First-principles data

Crystal, Symmetry, Case, Theory, Remark, Result
La2GaAl7, P-4m2, "Tl substituting for Al (site 3 of 5), 14.3% Tl", AM05, -, density of states within about 0.4 eV of the Fermi level 0.514 states/eV per atom
PtPd₂Te₄Se₂, "Cm, No. 8", "Cl at the Se position (next to 3 Pd), 1/6 substitution", HSE06 hybrid DFT, "doubtful: the average over energy may be far from the value at the Fermi level itself, and can even change the other way", density of states within about 0.4 eV of the Fermi level 0.267 states/eV per atom
Bi₆O₃GeS₅, "Cmme, No. 67", mid pair, DFT-LDA, "doubtful: the moment doesn't fit the electron count, so bands are partly filled on this k-mesh", net spin moment of the cell 1.42 μB; largest spin moment on one atom 0.366 μB
Hf₃ZrTiSe₁₀, "Cm, No. 8", "2D sheet, layer number N = 1", r2SCAN meta-GGA, -, electron affinity 5.30 eV
AgPt₃AlGa, "Pmc2₁, No. 26", -, WC, -, density of states within about 0.4 eV of the Fermi level 0.321 states/eV per atom
MgSc₃Pt₂, "Pmc2₁, No. 26", "Hf at the Sc position (site 1 of 3), 1/12 substitution", r²SCAN-L, -, density of states within about 0.4 eV of the Fermi level 0.797 states/eV per atom
MgPtCuIn, "F4̄3m, No. 216", "(110) face, 6.7 Å thick film", r2SCAN meta-GGA, -, surface energy 1.06 J/m2
Ca₃TaN₃, "Cmcm, No. 63", "(001) face, 5.1 Å thick film", HISS, -, calculated smallest direct gap 1.725 eV
Ru3CuAl2, P-3m1, "(10-10) surface, 7.3 Å film", DFT (PBEsol), -, density of states within about 0.2 eV of the Fermi level 0.736 states/eV per atom
CsF₂, "I4/mmm, No. 139", "(001) face, 10.7 Å thick film", HSE06 hybrid DFT, -, density of states within about 0.2 eV of the Fermi level 0.791 states/eV per atom
Au2Al, -, "(110) film, about 10 Å thick, with Cu for the outermost Au", DFT (PBEsol), -, mean distance to the nearest neighbour 2.528 Å; height between the outermost atoms 8.222 Å; distance from a replaced site to the nearest atom of the rest of the film 2.399 Å
InGaAl₄Se₆, "Cm, No. 8", -, SevenNet-0+D3(BJ) (machine-learned potential), -, volume 25.0 Å³/atom